{"compound": "Hf3TiCr2Si4", "space_group": "Amm2, #38", "method": "AM05", "electronic DOS in a window of about ±0.2 eV centered on the Fermi energy [states/eV per atom]": 0.521}